Simulation summary

a Cu8Sb(100) slab (space group I4/mmm) (7.8 Å thick film) was studied in r²SCAN, where its surface energy equals 1.36 J m-2.

Within HSE, a Zr2VCo3(10-10) slab (space group P6_3/mmc) (8.7 Å thick film) (remark: doubtful: it includes the strain energy of another functional's geometry) is found to have a surface energy of 2.44 J m-2.

a Ru2Ni3Cu2(11-20) slab (space group R3m) (6.4 Å thick film) was studied in r²SCAN (remark: doubtful), where its surface energy equals 2.28 J m-2.

a ScAu2Zn(110) slab (space group Fm-3m) (6.9 Å thick film) was studied in HISS (remark: doubtful: it includes the strain energy of another functional's geometry), where its surface energy equals 1.14 J m-2.

Within rev-vdW-DF2, a TiNb2Ru3(10-10) slab (space group P-3m1) (11.4 Å thick film) (remark: doubtful: it includes the strain energy of another functional's geometry) is found to have a surface energy of 2.54 J m-2.

a CaPd2Au4(101) slab (space group I4/mmm) (12.7 Å thick film) was studied in r²SCAN, where its surface energy equals 1.16 J m-2.

Within TM, a MnNiSn(11-20) slab (space group P6_3/mmc) (8.6 Å thick film) (remark: doubtful: it includes the strain energy of another functional's geometry) is found to have a surface energy of 1.61 J m-2.

an IrRh3(111) slab (space group Pm-3m) (4.4 Å thick film) was studied in r²SCAN+SOC, where its surface energy equals 2.28 J m-2.

a PbSn2Te3(100) slab (space group Immm) (6.7 Å thick film) was studied in N12 (remark: doubtful: it includes the strain energy of another functional's geometry), where its surface energy equals 0.34 J m-2.

a Heusler ScCu2Ga(110) slab (8.6 Å thick film) was studied in r²SCAN, where its surface energy equals 1.52 J m-2.

a BaZn2Si2(100) slab (space group I4/mmm) (6.7 Å thick film) was studied in r²SCAN, where its surface energy equals 0.89 J m-2.

Within GGA-PBEsol, a Sr2As(100) slab (space group I4/mmm) (9.5 Å thick film) is found to have a surface energy of 0.42 J m-2.

Within WC, the (100) surface of BeCdSe2 (space group Pmn21) (11.7 Å film) (remark: doubtful: it includes the strain energy of another functional's geometry) is found to have a surface energy of 0.45 J m-2.

Within HSE, a SnCoGe(110) slab (space group F-43m) (14.5 Å thick film) (remark: doubtful: it includes the strain energy of another functional's geometry) is found to have a surface energy of 1.10 J m-2.

Within GGA-PBEsol, the (100) surface of Pd3In2Sb (space group Cmcm) (12.2 Å film) is found to have a surface energy of 1.14 J m-2.

a SrGeF6(110) slab (space group Fm-3m) (8.9 Å thick film) was studied in r²SCAN+rVV10, where its surface energy equals 0.65 J m-2.